Formula & Case & Functional & Remark & Result \\
\hline
NH-terminated TiN(111) (1 ML of NH on the sites of the next N layer) & surface N atom (bonded to H and 3 Ti, and to B of the adsorbate; donating 2 H bonds to N; 0.2 Å above the adsorbate-free surface's top heavy atom) beside intact adsorbed BF3, coverage = 1.08/nm2 & PBEsol ΔSCF on r²SCAN+rVV10 geometries & its lab check passed, but had no case like this; an idealized termination & core-level N 1s binding energy (from the Fermi level, calibrated to one measured line) 397.28 eV; core-level N 1s binding-energy shift (relative to the substrate's own line) -0.15 eV \\
β-Si3N4(0001) with 6.0 NH2 and 6.0 NH per nm² & N atom (in C8H21N3Ta; bonded to 2 C and Ta) of the adsorbed product of the step N-Ta(NtBu)(NEt2)2* + NH3 → N-Ta(NtBu)(NH2)(NEt2)* + HNEt2 (earlier: Ta(NtBu)(NEt2)3 binds at N-H and loses NEt2 as HNEt2), coverage 0.67 per nm² & PBEsol ΔSCF on r²SCAN+rVV10 geometries & its lab check passed, but had no case like this; the product may have lower forms & core-level N 1s binding energy (from the vacuum level of the adsorbate-free surface, calibrated to one measured line) 402.31 eV; core-level N 1s binding-energy shift (relative to the substrate's own line) 1.76 eV \\